Calculated properties

Compound; Space group; Functional; Result
VO5Se; #15; DFT (r2SCAN); "hydrostatic pressure coefficient of the energy gap -2.0 meV/GPa; calculated derivative of the band gap with respect to ln V 0.12 eV; calculated rate of change of the minimum vertical gap with the natural logarithm of volume 0.12 eV; slope of ln(magnetic moment) vs. ln(volume) 0.18; hydrostatic bulk modulus 57.3 GPa"
Bi5MnCe3; #193; r2SCAN+rVV10; density 9.78 g/cm^3